{"compound": "trigonal Ga2Al2NP3", "space_group": "P3m1", "system": "+1.5% uniaxial strain along [0001]", "method": "GFN1-xTB (tight binding)", "volume [A^3/atom]": 20}
{"compound": "rhombohedral HfTa3Nb3C7", "space_group": "R3m", "method": "PBEsol", "volume [A^3/atom]": 11}
{"compound": "monoclinic Sr2BiSbO4BrCl", "space_group": "Pm", "method": "r2SCAN", "electron effective mass [m₀]": 0.91}
{"compound": "monoclinic HfZr7B4N4", "space_group": "Cm", "method": "PET-OMat-S (machine-learned potential)", "formation energy per atom [eV atom⁻¹]": -1.3}
{"compound": "monoclinic Mn2Au5", "space_group": "C2/m", "system": "spins alternating (010) planes", "method": "r2SCAN", "reflectance at 589 nm [%]": 59.43, "refractive index n (λ = 589 nm)": 2.250, "absorption index k at 589 nm": 3.409, "refractive index n (λ = 193 nm)": 1.184, "absorption index k at 193 nm": 1.566}
{"compound": "delafossite YCuO2", "space_group": "R-3m", "system": "+3% biaxial strain in the (0001) plane, other dimensions held", "method": "r2SCAN", "remark": "doubtful", "electron effective mass [m₀]": 0.77}
{"compound": "rhombohedral Y2IrPd3", "space_group": "R-3m", "method": "r2SCAN", "formation energy per atom [eV atom⁻¹]": -0.8}
{"compound": "triclinic Ti2PdS6", "space_group": "P-1", "method": "SevenNet-0+D3(BJ) (machine-learned potential)", "G_VRH [GPa]": 24.86, "E_Hill [GPa]": 65.36, "Hill-averaged Poisson ratio": 0.315}
{"compound": "tetragonal Co3Cd2", "space_group": "P4/mmm", "method": "r2SCAN", "electronic density of states near the Fermi level (within about 0.2 eV) [states/eV per atom]": 0.547, "maximum spin magnetic moment on a single atom [Bohr magnetons]": 2.123}
{"compound": "monoclinic Ba2Sc2O5", "space_group": "C2/m", "method": "LDA", "electron effective mass [m₀]": 0.96}
{"compound": "monoclinic CaS2 (calcium disulfide)", "space_group": "C2/c", "method": "r2SCAN", "formation energy per atom [eV atom⁻¹]": -1.6}
{"compound": "tetragonal Ir3Co4Rh", "space_group": "P4mm", "method": "PBEsol", "formation energy per atom [eV atom⁻¹]": 0.0}
{"compound": "HfTi4N", "space_group": "C2/c", "system": "+3.6% biaxial strain in the (010) plane", "method": "mBEEF", "electronic density of states near the Fermi level (within about 0.4 eV) [states/eV per atom]": 0.913}
{"compound": "Na3Ag3As2", "space_group": "R-3m", "system": "+1.2% uniaxial strain along [1-100]", "method": "PET-OMAD-S (machine-learned potential)", "volume [A^3/atom]": 23}
{"compound": "monoclinic SnGe4Se5", "space_group": "C2/m", "system": "+1% uniaxial strain along [100]", "method": "PBEsol", "volume [A^3/atom]": 22}
{"compound": "monoclinic CrIBr2", "space_group": "C2", "system": "spins ferromagnetic", "method": "rVV10", "net magnetic moment μ [μB/atom]": 0.8}
{"compound": "monoclinic LiAs3O8", "space_group": "C2/m", "system": "+3% biaxial strain in the (001) plane", "method": "r2SCAN", "average of the two in-plane principal stresses (tension taken as positive) [GPa]": 7.181}
{"compound": "orthorhombic TaRuCoAl", "space_group": "Pmmm", "method": "HSE06", "volume [A^3/atom]": 14}
{"compound": "orthorhombic TaCrIrNi", "space_group": "Pmmm", "method": "r2SCAN", "remark": "doubtful", "volume [A^3/atom]": 14}
{"compound": "monoclinic Sc4FeSeS2", "space_group": "P2/m", "method": "vdW-DF2", "electronic density of states near the Fermi level (within about 0.2 eV) [states/eV per atom]": 0.427}
{"compound": "monoclinic Ru4CoIr7", "space_group": "C2", "system": "-1.2% uniaxial strain along [010]", "method": "PBEsol", "electronic density of states near the Fermi level (within about 0.4 eV) [states/eV per atom]": 0.965, "total energy per atom referenced to zero strain [meV per atom]": 3.810, "σ_uniaxial (tensile > 0) [GPa]": -7.738}
{"compound": "monoclinic Ba2Si3O8 (dibarium trisilicate)", "space_group": "P21", "system": "-0.75% biaxial strain in the (001) plane", "method": "r²SCAN+D3(BJ)-ATM", "remark": "doubtful", "hole eff. mass (directional harmonic avg.) [m₀]": 5.280}
{"compound": "tetragonal BePb3S4", "space_group": "I-42m", "method": "HSE03", "electron effective mass [m₀]": 0.83}
{"compound": "orthorhombic Au2HgGeS4", "space_group": "Pmn21", "method": "MACE-MPA-0+D3(BJ) (machine-learned potential)", "bulk modulus B0 [GPa]": 40}